* interstitial H near the interface of SiO2 on the polar faces of Al0.25Ga0.75N, 3.6 Å into the amorphous SiO2 from interface 1, the metal face, (0001), of Al0.25Ga0.75N against SiO2, bonded to 1 O at charge +1, bonded to 1 Si at charge -1: HSE06 (remark: one site in one model; a metastable level; the defect moves or rebonds away from this site; not converged with the cell's size; this method missed its lab check; includes rebonding) vertical charge transition level above the Al₀.₂₅Ga₀.₇₅N VBM (charge 0 → -1) 2.74 eV, Franck-Condon relaxation energy in charge state -1 after the vertical transition from 0 1.32 eV, vertical charge transition level above the Al₀.₂₅Ga₀.₇₅N VBM (charge -1 → 0) 0.15 eV, Franck-Condon relaxation energy in charge state 0 after the vertical transition from -1 1.27 eV, ΔQ between the relaxed geometries of charge states 0 and -1 8.9 amu^½ Å